Q: What does r2SCAN+rVV10, averaged at 300 K give for ZrCuSiAs-type ZnLaAsO?
A: The mean hole mass is 0.43 mₑ.

Q: What does r2SCAN+rVV10, without spin-orbit coupling, averaged at 300 K give for BeLiSb (R3m, no. 160)?
A: The mean hole mass is 0.30 mₑ.

Task: estimate the r2SCAN, averaged at 300 K result for CaAgVO4 (Cmcm).
Answer: mean hole mass 1.87 mₑ

Task: estimate the r2SCAN, averaged at 300 K result for BiAgLi6O6 (R-3m, no. 166).
Answer: mean hole mass 1.83 mₑ

Task: estimate the r2SCAN, averaged at 300 K result for Ga2Mg2O5 (P21, no. 4).
Answer: mean hole mass 11.02 mₑ

Q: What does r2SCAN, averaged at 300 K give for Ca5Ge5H2Br14 (P3m1, no. 156)?
A: The mean hole mass is 0.69 mₑ.

Task: estimate the r2SCAN+U, averaged at 300 K result for MnLi2Br4 (Cmmm, no. 65).
Answer: mean hole mass 1.70 mₑ

Q: What does r2SCAN, averaged at 300 K give for AuAlS2 (R-3m)?
A: The mean hole mass is 0.67 mₑ.

Task: estimate the r2SCAN, averaged at 300 K result for Zn2CaAsP (Pnma, no. 62).
Answer: mean hole mass 0.40 mₑ

Q: What does r2SCAN, averaged at 300 K give for NaScO2 (I41/amd)?
A: The mean hole mass is 2.54 mₑ.

Task: estimate the r2SCAN, without spin-orbit coupling, averaged at 300 K result for LiZnN (F-43m).
Answer: mean hole mass 0.87 mₑ

Q: What does a calculation of effective masses (r2SCAN on HSE06's structure, without spin-orbit coupling) give for HfCuNaSe3 (Cmcm, no. 63)?
A: The mean hole mass is 0.51 mₑ, the density-of-states mass of the electrons is 1.11 mₑ, the electron mass in the lightest direction is 0.21 mₑ, the electron mass in the heaviest direction is 2.79 mₑ, the electrons' distance to the next band at their edge is 0.15 eV and the density-of-states mass of the holes is 1.31 mₑ.